crystal  system  functional  remark  result
the aqueous equilibrium [MoO2(HPO4)(OH)(H2O)2]⁻ + H3PO4 ⇌ [MoO2(H2PO4)2(OH)(H2O)]⁻ + H2O  ligand, in any protonation state: phosphate  PBE0-D3(BJ)/SMD//B3LYP-D4 with no outer waters  not checked against measurements, and ωB97M-V/SMD's mean absolute error on binding constants is 8.1 log units  log10 equilibrium constant (25 °C) 5.4
reaction of [B(OH)3] with C2H5NO2 in water to give [B(C2H4NO2)(OH)2] and H2O  ligand, in any protonation state: glycinate  PBE0-D3(BJ)/SMD//B3LYP-D4 with 12 explicit outer waters  not checked against measurements, and ωB97M-V/SMD's mean absolute error on binding constants is 1.8 log units  log10 equilibrium constant (25 °C) -3.4
aqueous-phase conversion of [VO2(OH)2]⁻ to [VO2(H3SiO4)(OH)]⁻ by H4SiO4 with release of H2O  ligand, in any protonation state: silicate  ωB97M-V/SMD//B3LYP-D4 with no outer waters  not checked against measurements, and ωB97M-V/SMD's mean absolute error on binding constants is 8.1 log units  log10 equilibrium constant (25 °C) 2.1; ΔrG° at 25 °C -11.8 kJ/mol
[MoO4]²⁻ + H4SiO4 ⇌ [MoO3(H2SiO4)]²⁻ + H2O in water  ligand, in any protonation state: silicate  PBE0-D3(BJ)/SMD//B3LYP-D4 with no outer waters  not checked against measurements, and ωB97M-V/SMD's mean absolute error on binding constants is 8.1 log units  log10 equilibrium constant (25 °C) -3.5
reaction of [TiF2(OH)2(H2O)2] with HF in water to give [TiF3(OH)(H2O)2] and H2O  -  ωB97M-V/SMD//B3LYP-D4 with 12 explicit outer waters  not checked against measurements, and ωB97M-V/SMD's mean absolute error on binding constants is 1.8 log units  log10 equilibrium constant (25 °C) 3.5; ΔrG° at 25 °C -19.7 kJ/mol
aqueous-phase conversion of [VO2(OH)2]⁻ to [VO2(C2H4NO2)(OH)]⁻ by C2H5NO2 with release of H2O  ligand, in any protonation state: glycinate  ωB97M-V/SMD//B3LYP-D4 with 12 explicit outer waters  not checked against measurements, and ωB97M-V/SMD's mean absolute error on binding constants is 1.8 log units  log10 equilibrium constant (25 °C) -1.8; ΔrG° at 25 °C 10.3 kJ/mol
aqueous equilibrium [Sb(OH)4]⁻ + C2H2O4 ⇌ [Sb(C2O4)(OH)2]⁻ + 2 H2O  ligand, in any protonation state: oxalate  r²SCAN-D4/SMD//B3LYP-D4 with 12 explicit outer waters  not checked against measurements, and ωB97M-V/SMD's mean absolute error on binding constants is 1.8 log units  log10 equilibrium constant (25 °C) 14.5
aqueous-phase conversion of [SiF(OH)4]⁻ to [SiF2(OH)3]⁻ by HF with release of H2O  -  ωB97M-V/SMD//B3LYP-D4 with 12 explicit outer waters  not checked against measurements, and ωB97M-V/SMD's mean absolute error on binding constants is 1.8 log units  log10 equilibrium constant (25 °C) 5.8; ΔrG° at 25 °C -32.9 kJ/mol
reaction of [VO(OH)3] with H4SiO4 in water to give [VO(H3SiO4)(OH)2] and H2O  ligand, in any protonation state: silicate  ωB97M-V/SMD//B3LYP-D4 with no outer waters  not checked against measurements, and ωB97M-V/SMD's mean absolute error on binding constants is 8.1 log units  log10 equilibrium constant (25 °C) -0.1; ΔrG° at 25 °C 0.8 kJ/mol
[HfF2(OH)4]²⁻ + HF ⇌ [HfF3(OH)3]²⁻ + H2O in water  -  ωB97M-V/SMD//B3LYP-D4 with 12 explicit outer waters plus a DLPNO-CCSD(T) correction found without them  not checked against measurements, and ωB97M-V/SMD's mean absolute error on binding constants is 1.8 log units  log10 equilibrium constant (25 °C) 8.7
the aqueous equilibrium [VO2(OH)2]⁻ + H3PO4 ⇌ [VO2(H2PO4)(OH)]⁻ + H2O  ligand, in any protonation state: phosphate  ωB97M-V/SMD//B3LYP-D4 with 12 explicit outer waters plus a DLPNO-CCSD(T) correction found without them  not checked against measurements, and ωB97M-V/SMD's mean absolute error on binding constants is 1.8 log units; a large T1 diagnostic  log10 equilibrium constant (25 °C) 4.4
the aqueous equilibrium [MoO4]²⁻ + H3PO4 ⇌ [MoO2(PO4)(OH)(H2O)]²⁻  ligand, in any protonation state: phosphate  ωB97M-V/SMD//B3LYP-D4 with 12 explicit outer waters  not checked against measurements, and ωB97M-V/SMD's mean absolute error on binding constants is 1.8 log units  log10 equilibrium constant (25 °C) 1.0; ΔrG° at 25 °C -5.7 kJ/mol
the aqueous equilibrium [B(OH)3] + C6H8O7 ⇌ [B(C6H6O7)(OH)(H2O)] + H2O  ligand, in any protonation state: citrate  r²SCAN-D4/SMD//B3LYP-D4 with no outer waters  not checked against measurements, and ωB97M-V/SMD's mean absolute error on binding constants is 8.1 log units  log10 equilibrium constant (25 °C) -3.1
the aqueous equilibrium [TiO(OH)4]²⁻ + C4H6O6 ⇌ [Ti(C4H3O6)(OH)3(H2O)]²⁻ + H2O  ligand, in any protonation state: L-tartrate  ωB97M-V/SMD//B3LYP-D4 with 12 explicit outer waters  not checked against measurements, and ωB97M-V/SMD's mean absolute error on binding constants is 1.8 log units  log10 equilibrium constant (25 °C) 19.2; ΔrG° at 25 °C -109.4 kJ/mol
reaction of [Sn(OH)4(H2O)2] with H2O2 in water to give [Sn(HO2)(OH)3(H2O)2] and H2O  ligand, in any protonation state: peroxide  DLPNO-CCSD(T)/CBS//B3LYP-D4 plus ωB97M-V/SMD solvation with no outer waters  not checked against measurements, and ωB97M-V/SMD's mean absolute error on binding constants is 8.1 log units  log10 equilibrium constant (25 °C) -1.3
aqueous-phase conversion of [SiF2(OH)3]⁻ to [SiF3(OH)2]⁻ by HF with release of H2O  -  DLPNO-CCSD(T)/CBS//B3LYP-D4 plus ωB97M-V/SMD solvation with no outer waters  not checked against measurements, and ωB97M-V/SMD's mean absolute error on binding constants is 8.1 log units  log10 equilibrium constant (25 °C) 8.0
the aqueous equilibrium [WO2(OH)2(H2O)2] + C2H6O2 ⇌ [WO2(C2H5O2)(OH)(H2O)] + 2 H2O  ligand, in any protonation state: ethylene glycol  ωB97M-V/C-PCM//B3LYP-D4 with no outer waters  not checked against measurements, and ωB97M-V/SMD's mean absolute error on binding constants is 8.1 log units  log10 equilibrium constant (25 °C) 3.7
aqueous-phase conversion of [SbF(OH)5]⁻ to [SbF2(OH)4]⁻ by HF with release of H2O  -  LC-ωPBE-D3(BJ)/SMD//B3LYP-D4 with no outer waters  not checked against measurements, and ωB97M-V/SMD's mean absolute error on binding constants is 8.1 log units  log10 equilibrium constant (25 °C) 7.9
the aqueous equilibrium [Ti(OH)4(H2O)2] + C2H5NO2 ⇌ [Ti(C2H4NO2)(OH)3(H2O)] + 2 H2O  ligand, in any protonation state: glycinate  ωB97M-V/SMD//B3LYP-D4 with no outer waters  not checked against measurements, and ωB97M-V/SMD's mean absolute error on binding constants is 8.1 log units  log10 equilibrium constant (25 °C) 8.9; ΔrG° at 25 °C -50.7 kJ/mol
the aqueous equilibrium [Ti(OH)4(H2O)2] + C10H16N2O8 ⇌ [Ti(C10H12N2O8)(H2O)] + 5 H2O  ligand, in any protonation state: ethylenediaminetetraacetate  LC-ωPBE-D3(BJ)/SMD//B3LYP-D4 with no outer waters  not checked against measurements, and ωB97M-V/SMD's mean absolute error on binding constants is 8.1 log units  log10 equilibrium constant (25 °C) 30.3
the aqueous equilibrium [TiO(H2O)5]²⁺ + HF ⇌ [TiF(OH)(H2O)4]²⁺ + H2O  -  ωB97M-V/C-PCM//B3LYP-D4 with no outer waters  not checked against measurements, and ωB97M-V/SMD's mean absolute error on binding constants is 8.1 log units  log10 equilibrium constant (25 °C) 3.5
[TiO(H2O)5]²⁺(aq) + C2H4O2(aq) ⇌ [TiO(C2H4O2)(H2O)4]²⁺(aq) + H2O  ligand, in any protonation state: acetate  DLPNO-CCSD(T)/CBS//B3LYP-D4 plus ωB97M-V/SMD solvation with no outer waters  not checked against measurements, and ωB97M-V/SMD's mean absolute error on binding constants is 8.1 log units  log10 equilibrium constant (25 °C) -3.5
Cl⁻ substitution at [GeCl3(OH)3]²⁻ in water (consuming H⁺ and giving [GeCl4(OH)2]²⁻ + H2O)  -  LC-ωPBE-D3(BJ)/SMD//B3LYP-D4 with no outer waters and a literature proton hydration energy  not checked against measurements, and ωB97M-V/SMD's mean absolute error on binding constants is 8.1 log units  log10 equilibrium constant (25 °C) 8.6
ligand exchange [Ti(OH)4(H2O)2] + C6H8O7 → [Ti(C6H5O7)(OH)(H2O)2] + 3 H2O in water  ligand, in any protonation state: citrate  ωB97M-V/SMD//B3LYP-D4 with 12 explicit outer waters  not checked against measurements, and ωB97M-V/SMD's mean absolute error on binding constants is 1.8 log units  log10 equilibrium constant (25 °C) 13.2; ΔrG° at 25 °C -75.6 kJ/mol
the aqueous equilibrium [Zr(C2H4NO2)(OH)3(H2O)] + C2H5NO2 ⇌ [Zr(C2H4NO2)2(OH)2(H2O)2]  ligand, in any protonation state: glycinate  ωB97M-V/SMD//B3LYP-D4 with 12 explicit outer waters  not checked against measurements, and ωB97M-V/SMD's mean absolute error on binding constants is 1.8 log units  log10 equilibrium constant (25 °C) 5.2; ΔrG° at 25 °C -29.6 kJ/mol
reaction of [SiF(OH)3] with HF in water to give [SiF2(OH)2] and H2O  -  ωB97M-V/C-PCM//B3LYP-D4 with no outer waters  not checked against measurements, and ωB97M-V/SMD's mean absolute error on binding constants is 8.1 log units  log10 equilibrium constant (25 °C) 4.2
the aqueous equilibrium [MoCl(OH)3(H2O)2] + Cl⁻ + H⁺ ⇌ [MoOCl2(H2O)3] + H2O  -  LC-ωPBE-D3(BJ)/SMD//B3LYP-D4 with no outer waters and a literature proton hydration energy  not checked against measurements, and ωB97M-V/SMD's mean absolute error on binding constants is 8.1 log units  log10 equilibrium constant (25 °C) 7.5
the aqueous equilibrium [WO4]²⁻ + C3H4O4 ⇌ [WO2(C3H2O4)(OH)2]²⁻  ligand, in any protonation state: malonate  ωB97M-V/C-PCM//B3LYP-D4 with no outer waters  not checked against measurements, and ωB97M-V/SMD's mean absolute error on binding constants is 8.1 log units  log10 equilibrium constant (25 °C) 12.8
ligand exchange [Zr(OH)4(H2O)2] + H2O2 → [Zr(O2)(OH)2(H2O)2] + 2 H2O in water  ligand, in any protonation state: peroxide  PBE0-D3(BJ)/SMD//B3LYP-D4 with no outer waters  not checked against measurements, and ωB97M-V/SMD's mean absolute error on binding constants is 8.1 log units  log10 equilibrium constant (25 °C) 3.2
aqueous equilibrium [MoO3(OH)]⁻ + C9H7NO ⇌ [MoO3(C9H6NO)(H2O)]⁻  ligand, in any protonation state: 8-hydroxyquinolinate  PBE0-D3(BJ)/SMD//B3LYP-D4 with no outer waters  not checked against measurements, and ωB97M-V/SMD's mean absolute error on binding constants is 8.1 log units  log10 equilibrium constant (25 °C) -1.8
reaction of [VO(OH)3] with HF in water to give [VOF(OH)2] and H2O  -  ωB97M-V/SMD//B3LYP-D4 with no outer waters  not checked against measurements, and ωB97M-V/SMD's mean absolute error on binding constants is 8.1 log units  log10 equilibrium constant (25 °C) 4.6; ΔrG° at 25 °C -26.2 kJ/mol
ligand substitution in water ([VO2(H2O)4]⁺ + C3H4O4 ⇄ [VO2(C3H4O4)(H2O)3]⁺ + H2O)  ligand, in any protonation state: malonate  PBE0-D3(BJ)/SMD//B3LYP-D4 with no outer waters  not checked against measurements, and ωB97M-V/SMD's mean absolute error on binding constants is 8.1 log units  log10 equilibrium constant (25 °C) -0.3